Interstitial Fe in wurtzite GaN (P63mc) (charge +3, spin 5/2, about C3v symmetry, nucleus: Ga with 4 N at 1.84 to 2.15 Å and 1 Fe at 2.43 Å, 2.43 Å from the atom with the most spin, mean of 3 alike) was studied in PBEsol on HSE06 geometries, where its e²qQ/h for ⁶⁹Ga equals -51.6 MHz and its integrated spin magnetization in the atom's Voronoi volume equals 0.004 electrons.